DFT results

crystal	symmetry	case	method	remark	result
monoclinic Ba6PdIn	C2/m	-	r2SCAN+rVV10	-	magnitude of e²qQ/h at the In site 129 MHz; highest In NQR frequency 21.5 MHz
In0.375Al0.5625Ga0.0625N/In0.375Al0.1875Ga0.4375N heterojunction (substrate: ZnO(0001))	-	-	HSE06+SOC	this method failed a lab check: barrier for holes	valence band offset E_v(In0.375Al0.5625Ga0.0625N) − E_v(In0.375Al0.1875Ga0.4375N) -0.243 eV
triclinic FeSi4P4	P1	-	r2SCAN meta-GGA	-	per-axis rms displacement of Fe atoms from equilibrium at 298 K 0.054 Å; per-axis rms displacement of Si atoms from equilibrium at 298 K 0.067 Å; per-axis rms displacement of P atoms from equilibrium at 298 K 0.064 Å
La-for-Ge or La-for-Si substitution at the heterointerface of SiO2 on (001)-oriented Si0.75Ge0.25	-	0.83×10¹⁴ atoms/cm²	r2SCAN meta-GGA	includes band bending; an idealized interface; this method failed its lab check	ΔV_dopant (electron energy, SiO2 − Si0.75Ge0.25) 1.07 eV
orthorhombic Sr5Bi2As	Pnma	-	r2SCAN+rVV10	-	number of 4p electrons per arsenic atom in filled states 4.9; occupied As 4p band center relative to the valence band maximum -2.18 eV
Ti8Mo2Ir	C2/m	-	r2SCAN meta-GGA	-	iridium electric field gradient (V_zz) 5.57 ×10²¹ V/m²; quadrupole asymmetry parameter for iridium 0.41
tetragonal KHgF	P4/nmm	-	r2SCAN+rVV10 shifted to the HSE06 gap	-	direct absorption coefficient at 589 nm 15 per μm
triclinic HgInAlTe2Se2	P1	-	r2SCAN+rVV10	-	mercury electric field gradient (V_zz) 7.05 ×10²¹ V/m²; quadrupole asymmetry parameter for mercury 0.40; magnitude of e²qQ/h at the Hg site 66.0 MHz; highest Hg NQR frequency 33.9 MHz
tetragonal MgAl2SiN4	I-42m	gadolinium atom occupying a magnesium lattice site, optimal growth conditions for forming the defect	r2SCAN with HSE06 band edges	further charges may be stable	defect formation enthalpy with the Fermi energy at midgap 0.94 eV
tetragonal Cr4RuIr3	I4/mmm	-	r2SCAN meta-GGA	-	Néel temperature T_N 696 K; mean-field transition temperature T_MF 1040 K
SiSn (Sn content 12.5%)/Ge heterojunction (substrate: Ge(001))	-	-	HSE06+SOC	the electron barrier from the first layer into the second missed its lab check	valence band offset E_v(Si0.875Sn0.125) − E_v(Ge) -0.464 eV; computed band gap E_g of Si0.875Sn0.125 0.733 eV
trigonal BaCu2GeS4	P3121	p-type transport	HSE06+SOC	-	highest power factor normalised by the relaxation time at 900 K 18 ×10¹⁰ W/(m K² s)